Computed values

We ran r2SCAN+rVV10 on the band of the torsion of OH bonded to Mo (mixed with the bend of OH bonded to Mo; one mode per cell) at the reacting site after the step O-MoO2Cl* + H2O → O-MoO2(OH)* + HCl (earlier: MoO2Cl2 binds at O-H and loses Cl as HCl) on amorphous InGaZnO4 with 6.9 OH/nm² (1.2 nm² cell) (remark: such values missed their lab check in r2SCAN+rVV10; one small patch, and a learned potential made the glass; the product may have lower forms) and found that its harmonic normal-mode frequency is 1278 cm⁻¹ and its harmonic frequency with H replaced by D is 934 cm⁻¹.

We ran PBEsol on the band of the O-O stretch of OH bonded to Hf and O (one mode per cell) at the reacting site after the step O-HfCl3* + H2O2 → O-HfCl2(OOH)* + HCl (earlier: HfCl4 binds at O-H and loses Cl as HCl) on α-cristobalite SiO2(101) with 4.9 single silanols per nm² (1.6 nm² cell) (remark: such values missed their lab check in r2SCAN+rVV10; the product may have lower forms) and found that its harmonic normal-mode frequency is 891 cm⁻¹.

When the H interstitial (H_i) in ZrSiO4 (zirconium(IV) silicate) (I41/amd) (charge -1, C2h symmetry, local vibrational mode: the highest of 2) is calculated with PBEsol at r2SCAN's lattice (remark: rough, as the stretch pulls hard on its neighbours), the mode frequency (harmonic) is 2125 cm⁻¹.

When the band of the N-C stretch of CH3 bonded to N (mixed with the C-C stretch of CH3 bonded to C; the lower in wavenumber of 2 such; 3 modes per cell) at the reacting site after the step Hf(NEtMe)4 → Hf(NEtMe)3* + NEtMe* on adsorbate-free Si(100) with tilted dimers in a p(2×2) arrangement (1.2 nm² cell) is calculated with PBEsol (remark: the product may have lower forms), the harmonic vibrational frequency (intensity-weighted average) is 983 cm⁻¹.

We ran PBEsol at r2SCAN's lattice on substitutional vanadium on the Si site next to the H interstitial in 4H-carborundum (4H polytype, charge -1, nearly C3v symmetry, local vibrational mode: the 3rd highest of 3) and found that its mode frequency (harmonic) is 1176 cm⁻¹.

When the band of the symmetric N-H stretch of NH2 bonded to Hf and Si (one mode per cell) at the reacting site after the step N-Hf(NH2)(NMe2)2* + NH3 → N-Hf(NH2)2(NMe2)* + HNMe2 (earlier: Hf(NMe2)4 binds at N-H and loses NMe2 as HNMe2, then NH3 replaces the grafted group's NMe2 with NH2, releasing HNMe2) on NH2/NH-terminated β-Si3N4(0001) (6.0 NH2 nm⁻², 6.0 NH nm⁻²) (1.5 nm² cell) is calculated with r2SCAN+rVV10 (remark: such values missed their lab check in r2SCAN+rVV10; the product may have lower forms), the harmonic normal-mode frequency is 3461 cm⁻¹, the anharmonic frequency (Morse estimate) is 3303 cm⁻¹ and the harmonic frequency with H replaced by D is 2504 cm⁻¹.

When the Be-vacancy pair (BeGa–VN) in GaN (gallium mononitride) (charge +2, Cs symmetry, local vibrational mode: the 2nd highest of 5) is calculated with PBEsol at r2SCAN's lattice, the mode frequency (harmonic) is 786 cm⁻¹.

We ran r2SCAN on the Si-vacancy pair (SiLa–VO) in hexagonal lanthanum sesquioxide (P-3m1) (charge +3, at a 4-fold site of O, 6-fold site of O and a 4-fold site of O, C1 symmetry, local vibrational mode: the 2nd highest of 4) (remark: its lab check passed, but had no case like this) and found that its mode frequency (harmonic) is 822 cm⁻¹ and its harmonic vibrational frequency with silicon-30 substituted for the defect's silicon-28 atom is 809 cm⁻¹.

We ran PBEsol on the B-O pair (B_Ge–O_i) in Ge (germanium) (at the measured lattice, charge -1, C1 but nearly Cs symmetry, local vibrational mode: the 3rd highest of 5, mainly a stretch of Ge-B) and found that its harmonic mode frequency ω (64-site supercell, Brillouin zone sampled at one point) is 544 cm⁻¹.

We ran PBEsol on the band of the symmetric Ir-O stretch of OH bonded to two Ir (one mode per cell) at the reacting site after the step RuCp2 → C10H9Ru* + H* (RuCp2 dissociates at a C-H bond of a ring) on Ir(111), with a quarter layer of O in fcc hollows (2×2) (1.0 nm² cell) (remark: such values missed their lab check in r2SCAN+rVV10; the product may have lower forms) and found that its harmonic normal-mode frequency is 453 cm⁻¹.

We ran r2SCAN+rVV10 on the band of the rock of CH3 bonded to two Ru (the lower in wavenumber of 2 such; one mode per cell) at the reacting site after the step AlMe3 → AlMe2* + Me* on bare Ru(0001) (1.0 nm² cell) (remark: such values missed their lab check in r2SCAN+rVV10; the product may have lower forms) and found that its harmonic normal-mode frequency is 642 cm⁻¹ and its harmonic frequency with H replaced by D is 483 cm⁻¹.

We ran rev-vdW-DF2 on the band of the symmetric Mo-F stretch of F bonded to Mo (one mode per cell) at the reacting site before the step O-H* + (O)2MoF4* → (O)3MoF3* + HF (earlier: MoF6 binds at O-H and loses F as HF, then the grafted group loses F as HF to another O-H) on hydroxylated α-Al2O3(0001), with 15.3 bridging OH per nm² (1.4 nm² cell) (remark: such values missed their lab check in r2SCAN+rVV10; less sure, as it couples to atoms that were held) and found that its harmonic normal-mode frequency is 605 cm⁻¹.

We ran r2SCAN+rVV10 on the band of the rock of CH3 bonded to C (mixed with the twist of CH2 bonded to Al and C; wag of CH2 bonded to Al and C; the lower in wavenumber of 2 such; 4 modes per cell) at the reacting site after the step O-H* + AlEt3 → O-AlEt2* + C2H6 on hydroxylated monoclinic HfO2(-111) slab carrying 2.3 bridging and 2.3 terminal OH groups per square nanometer (1.3 nm² cell) (remark: such values missed their lab check in r2SCAN+rVV10; the product may have lower forms) and found that its harmonic vibrational frequency (intensity-weighted average) is 944 cm⁻¹ and its harmonic frequency with H replaced by D is 697 cm⁻¹.

We ran rev-vdW-DF2 on the band of the symmetric N-C stretch of CH3 bonded to N (mixed with the motion of the slab's own bonds; 4 modes per cell) at the reacting site after the step C-H* + Hf(NMe2)4 → C-Hf(NMe2)3* + HNMe2 on diamond(111), with one H on each top C atom (0.9 nm² cell) (remark: the product may have lower forms; less sure, as it couples to atoms that were held) and found that its harmonic vibrational frequency (intensity-weighted average) is 945 cm⁻¹.

When the C-Ga pair (CAs–GaAs) in GaAs (gallium monoarsenide) (charge +1, Cs symmetry, local vibrational mode: the highest of 3) is calculated with RPBE at r2SCAN's lattice (remark: the structure may be metastable in r2SCAN; the ground state's spin is unsure), the harmonic mode frequency ω (64-site supercell, Brillouin zone sampled at one point) is 583 cm⁻¹.

When the band of the Si-O stretch of O bonded to three Mo and Si (mixed with the symmetric Mo-O stretch of O bonded to three Mo and Si; one mode per cell) at the reacting site after the step SiMe3(NMe2) → SiMe3* + NMe2* on Mo(110), with half a layer of O in threefold hollows (2×1) (1.1 nm² cell) is calculated with PBEsol (remark: such values missed their lab check in r2SCAN+rVV10; the product may have lower forms), the harmonic normal-mode frequency is 724 cm⁻¹.